Computed values

crystal, system, theory, remark, result
Sc-doped polar orthorhombic Hf₀.₅Zr₀.₅O₂ (Pca2₁) with Sc on 6.25% of cation sites and charge-compensating vacancies on 1.56% of O sites, "clamped to the polar phase's (111) plane at -2% biaxial strain, in its own lowest orientation, one quasi-random Hf15Zr15Sc2O63 cell", HSE06 on r2SCAN+rVV10 geometries, not checked against measurements, computed bandgap (counting any defect levels) 5.02 eV
"amorphous mixed oxide of indium, gallium and zinc in the atomic proportions 2:2:1", "O atom (bonded to 2 In and 2 Ga at 1.88 to 2.43 Å), defect-free, quenched sample 3", LAK on r2SCAN geometries, such values missed their lab check; a learned potential made the glass, NQCC C_Q for ¹⁷O 1.25 MHz